formula & system & functional & remark & nuclear quadrupole coupling constant C_Q of ¹⁷O [MHz] & quadrupole asymmetry parameter η \\
\hline
low-density amorphous InGaZnO$_4$ (5.53 g/cm³) & O atom (bonded to 1 Ga and 2 Zn; 3.10 Å from the defect) at interstitial H (charge +1; as a hydroxyl; nearest metals Ga at 2.4 Å, In at 2.7 Å, Ga at 2.8 Å, Zn at 2.9 Å and In at 3.5 Å) & r2SCAN & such values missed their lab check; a learned potential made the glass & 5.02 & 0.41 \\